Simulation summary

Crystal, Case, Method, Remark, Electron impact energy at maximum σ_ion [eV]
gaseous BMe2(CH2Ph), name: (benzyl)dimethylborane, binary-encounter-Bethe (BEB) theory on Hartree-Fock orbitals with an ωB97M-V threshold, not checked against measurements, 74
gaseous AlBr3(thf), name: tribromo(tetrahydrofuran)aluminium, binary-encounter-Bethe (BEB) theory on G0W0 levels//ωB97X-D3(BJ), not checked against measurements, 66
gaseous GaCl2I, name: dichloroiodogallium, binary-encounter-Bethe (BEB) theory on G0W0 levels//ωB97X-D3(BJ), not checked against measurements, 65
gaseous GaH3(C2H4), name: (ethylene)trihydridogallium, binary-encounter-Bethe (BEB) theory on G0W0 levels//ωB97X-D3(BJ), not checked against measurements, 72
gaseous Si(NH2)(NMe2)2, name: amidobis(dimethylamido)silicon, binary-encounter-Bethe (BEB) theory on G0W0 levels//ωB97X-D3(BJ), not checked against measurements, 71
gaseous ZnF(NH2), name: amidofluorozinc, binary-encounter-Bethe (BEB) theory on G0W0 levels//ωB97X-D3(BJ), not checked against measurements, 106
gaseous Sn(OH)(Me-amd), "name: (N,N'-dimethylacetamidinato)(hydroxo)tin", binary-encounter-Bethe (BEB) theory on G0W0 levels//ωB97X-D3(BJ), not checked against measurements, 72
gaseous SnHBr3, name: tribromohydridotin, binary-encounter-Bethe (BEB) theory on G0W0 levels//ωB97X-D3(BJ), not checked against measurements, 59